According to PBEsol, Sn(111) surface [Fm3̄m, no. 225] (16.4 Å thick) has a surface energy of 0.40 J/m^2. Experiment gives Sn (phase not stated) a mean surface energy of 0.685 J/m² (at high temperature, zero creep).